Simulation summary

formula  theory  remark  segregation energy from its most stable site in bulk Rh (negative if bound) [eV]
intergranular tungsten diffusion along the Σ3(111)[1-10] symmetrical tilt boundary in fcc rhodium  r²SCAN  this method missed its lab check  -0.06